## NaScZn4N4 in P2/m, (100) surface, 11.5 Å film
PBE0 results
electron affinity (EA): 1.76 eV

## B5AlSb6 in P3m1, tin at the boron position (site 3 of 5), on 1 of 20 sublattice sites
PBE results
remark: doubtful
N(E) within ~0.4 eV of EF: 0.139 states/eV per atom